Simulation summary

Q: What does DFT (PBEsol) give for tungsten atoms randomly occupying aluminum lattice sites in CuAl2 (copper dialuminide) (I4/mcm, No. 140) (c = 6.2/100 per lattice site, or 9% relative to Al sites only)?
A: The shortest W–W distance is 2.41 Å, the smallest separation between any tungsten atom and its nearest copper neighbour is 2.59 Å, the smallest separation between any tungsten atom and its nearest aluminum neighbour is 2.53 Å, the shortest Cu–Cu distance is 2.31 Å, the smallest separation between any copper atom and its nearest aluminum neighbour is 2.40 Å and the shortest Al–Al distance is 2.57 Å.